Computed values

DFT-PBEsol predicts that Zr diffusion along the coincidence-site-lattice interface between Cu(111) and N-terminated WC-structured TaN(0001) (4:3 supercell match, relative rotation 30°, with the strain (-0.6% and -0.6%) applied to TaN) (remark: the same calculation in r2SCAN missed its lab check; an idealized interface) has an energy penalty for substitutional occupancy by Zr relative to its most stable state there of 0.00 eV and a ΔE(Zr_Cu–V_Cu) vs. the lowest-energy Zr configuration there of 0.03 eV.